{"compound": "trigonal Ni3CoRu2(11-20) surface", "space_group": "P3m1, #156", "system": "film thickness 7.8 Å", "method": "DFT (PBEsol)", "E_surf [J m-2]": 2.9}
{"compound": "HfIrCoAl", "space_group": "F-43m", "system": "(110) surface, 8.7 Å film", "method": "r2SCAN meta-GGA", "remark": "doubtful: it includes the strain energy of another functional's geometry", "E_surf [J m-2]": 2.3}
{"compound": "trigonal Cu3Ag2Co(10-10) surface", "space_group": "P-3m1, #164", "system": "film thickness 9.2 Å", "method": "DFT (PBEsol)", "E_surf [J m-2]": 1.3}
{"compound": "monoclinic Mo10W(100) surface", "space_group": "C2/m, #12", "system": "film thickness 14.3 Å", "method": "SOGGA", "remark": "doubtful: it includes the strain energy of another functional's geometry", "E_surf [J m-2]": 3.5}
{"compound": "VAu", "space_group": "P21/m", "system": "(100) surface, 5.5 Å film", "method": "r2SCAN meta-GGA", "E_surf [J m-2]": 1.4}
{"compound": "tetragonal Zr5Se4(110) surface", "space_group": "I4/m, #87", "system": "film thickness 21.9 Å", "method": "r2SCAN+SOC", "remark": "doubtful: it includes the strain energy of another functional's geometry", "E_surf [J m-2]": 0.6}
{"compound": "hexagonal quicksilver(10-11) surface", "space_group": "P6_3/mmc, #194", "system": "film thickness 10.0 Å", "method": "r2SCAN meta-GGA", "remark": "doubtful: it includes the strain energy of another functional's geometry", "E_surf [J m-2]": 0.1}
{"compound": "tetragonal W4V5Nb(110) surface", "space_group": "P4/mmm, #123", "system": "film thickness 8.6 Å", "method": "HSE06 hybrid DFT", "remark": "doubtful: it includes the strain energy of another functional's geometry", "E_surf [J m-2]": 3.0}
{"compound": "cubic Ni2As(111) surface", "space_group": "Fm-3m, #225", "system": "film thickness 9.3 Å", "method": "SOGGA", "E_surf [J m-2]": 1.1}
{"compound": "hexagonal Ni2Fe(10-10) surface", "space_group": "P-62m, #189", "system": "film thickness 11.7 Å", "method": "r2SCAN meta-GGA", "remark": "doubtful: it includes the strain energy of another functional's geometry", "E_surf [J m-2]": 2.2}
{"compound": "tetragonal Al2CaTe4(100) surface", "space_group": "P4/nbm, #125", "system": "film thickness 12.0 Å", "method": "DFT (PBEsol)", "E_surf [J m-2]": 0.2}
{"compound": "Ti2Mo2N3", "space_group": "I4/mmm", "system": "(100) surface, 6.3 Å film", "method": "DFT (PBEsol)", "E_surf [J m-2]": 1.9}